Calculated properties

When Ba2Zn2Bi3 (Cmcm) is calculated with r2SCAN+rVV10, the interband ε_2 at 0.5 eV is 22, the interband ε_2 at 0.75 eV is 16, the interband ε_2 at 1 eV is 11, the interband ε_2 at 1.25 eV is 11, the interband ε_2 at 1.5 eV is 18 and the interband ε_2 at 2 eV is 22. When Na6Fe2(CO3)4(SO4) (Fddd) is calculated with r2SCAN+U, the formation energy from the elements is -1.87 eV atom⁻¹. We ran r2SCAN+U on LiTl2CeBr6 (P2_1/c) and found that its Br 4p orbital occupancy per atom is 5.4 and its occupied Br 4p band center relative to the valence band maximum is -2.30 eV. When Sc2Mg2CuAuZn2 (P-4m2) is calculated with r2SCAN meta-GGA, the CIELAB lightness L* is 72, the redness (a*) is 8, the colour coordinate b* is 11 and the colour coordinate C* (CIELAB) is 13. We ran r2SCAN+rVV10 on K5NaBr6 (C2/m) and found that its conduction-band effective mass is 0.38 m_e. We ran r2SCAN with spin–orbit coupling on Fe3Co5 (R-3m) and found that its MAE per unit volume is -0.50 MJ/m³, its MAE is -0.035 meV per magnetic atom and its spin part of the magnetisation is 2.33 T. We ran r2SCAN+rVV10 on BaZn2As2 (Fddd) and found that its absolute value of the nuclear quadrupole coupling constant of zinc is 2.55 MHz, its highest-frequency Zn NQR line is 0.762 MHz, its electric field gradient V_zz at As is -8.00 ×10²¹ V/m², its arsenic electric field gradient (EFG) asymmetry parameter is 0.03, its absolute value of the nuclear quadrupole coupling constant of arsenic is 60.2 MHz and its highest-frequency As NQR line is 30.1 MHz. When C12H8Cl2N2 (P2_1/c) is calculated with HSE06 hybrid DFT, the calculated direct band gap is 2.98 eV and the bandgap calculated with spin–orbit coupling (SOC) is 2.98 eV. We ran r2SCAN+rVV10 on C15H15F3O (P21) and found that its electric field gradient V_zz at O is 16.4 ×10²¹ V/m², its oxygen electric field gradient (EFG) asymmetry parameter is 0.94, its absolute value of the nuclear quadrupole coupling constant of oxygen is 10.2 MHz and its highest-frequency O NQR line is 2.72 MHz. When K3Ce3HfSe8 (R-3m) is calculated with r2SCAN+rVV10, the average volume per atom is 31.9 Å³ per atom. We ran r2SCAN+rVV10 on NH4La(C2O4)2 (P21/c) and found that its conduction-band effective mass is 3.80 m_e. We ran r2SCAN meta-GGA on Y4CuAl3 (P4/mmm) and found that its mean net atomic charge of Y from Bader analysis is 1.39 e, its mean net atomic charge of Cu from Bader analysis is -1.44 e and its mean net atomic charge of Al from Bader analysis is -1.38 e. We ran r2SCAN+rVV10 on TaMoSb (P4/nmm) and found that its tantalum 5d density of states at the Fermi energy per eV per tantalum atom is 0.36, its molybdenum 4d density of states at the Fermi energy per eV per molybdenum atom is 0.78, its antimony 5s density of states at the Fermi energy per eV per antimony atom is 0.069 and its antimony 5p density of states at the Fermi energy per eV per antimony atom is 0.34. We ran r2SCAN+U shifted to the HSE06 gap on InCrF4 (C2/c) and found that its refractive index at 589 nm nearly normal to the bc plane is 1.95, its b-axis refractive index at 589 nm is 2.06 and its refractive index n for 589 nm light polarised at 8° to the c axis is 2.18. We ran r2SCAN meta-GGA on BaIn2Al2 (P4/nmm) and found that its Ba 5p orbital occupancy per atom is 5.9, its barium 5p band centre (filled states only, Fermi level at zero) is -14.01 eV, its In 5s orbital occupancy per atom is 1.1, its indium 5s band centre (filled states only, Fermi level at zero) is -5.99 eV, its In 5p orbital occupancy per atom is 2.4 and its indium 5p band centre (filled states only, Fermi level at zero) is -2.93 eV. When CsKSeO3 (P-3m1) is calculated with r2SCAN shifted to the HSE06 gap, the long-wavelength index of refraction is 1.68, the clamped-ion dielectric permittivity ε(∞) is 2.82, the n(589 nm) is 1.70, the zero-frequency electronic birefringence Δn(0) is 0.090, the birefringence Δn at 589 nm is 0.097 and the constringence is 43. We ran r2SCAN meta-GGA on Pt9AuSn2 (P4/mmm) and found that its nearest-neighbour bond length d(Pt–Sn) is 2.79 Å, its shortest Pt–Pt distance is 2.82 Å and its nearest-neighbour bond length d(Pt–Au) is 2.83 Å. When C14H13N3O3 (Cc) is calculated with r2SCAN+rVV10, the average volume per atom is 9.0 Å³ per atom. We ran r2SCAN meta-GGA on Pd6Ge2Sb (P-62m) and found that its CIELAB lightness L* is 81, its redness (a*) is -2, its colour coordinate b* is 5 and its colour coordinate C* (CIELAB) is 5. We ran r2SCAN meta-GGA on Ca2Pd6P (R-3m) and found that its interband ε_2 at 0.5 eV is 31, its interband ε_2 at 0.75 eV is 47, its interband ε_2 at 1 eV is 33, its interband ε_2 at 1.25 eV is 27, its interband ε_2 at 1.5 eV is 23 and its interband ε_2 at 2 eV is 12. When SrPuIrO6 (P-31c) is calculated with r2SCAN+U, the average volume per atom is 15.2 Å³ per atom. We ran r2SCAN+rVV10 on C10H10Cu2O12 (P2_1/c) and found that its n-type DOS effective mass is 9.6 m_e, its effective density of states for electrons at room temperature is 7.4e+20 cm^-3, its energy separation to the next conduction band of the same spin is 0.00 eV, its effective hole mass is 32 m_e, its hole DOS mass m_dh is 17 m_e and its 300 K effective density of valence-band states N_V is 1.7e+21 cm^-3. As measured, Mg3TeO6 (R-3) has a density of 4.45 g/cm³ (single crystal, X-ray density, X-ray diffraction). When magnesium orthotellurate (R3) is calculated with r2SCAN meta-GGA, the energy above the hull (EAH) is 10 meV/atom, the energy of cohesion is 4.77 eV atom⁻¹, the calculated density is 4.65 g cm⁻³ and the formation enthalpy with spin-orbit coupling is -2.319 eV atom⁻¹. When C28H40NiO2P2 (P-1) is calculated with r2SCAN+rVV10, the mean net atomic charge of Ni from Bader analysis is 0.68 e, the mean net atomic charge of H from Bader analysis is 0.03 e, the mean net atomic charge of C from Bader analysis is -0.11 e, the mean net atomic charge of P from Bader analysis is 1.83 e and the mean net atomic charge of O from Bader analysis is -1.17 e.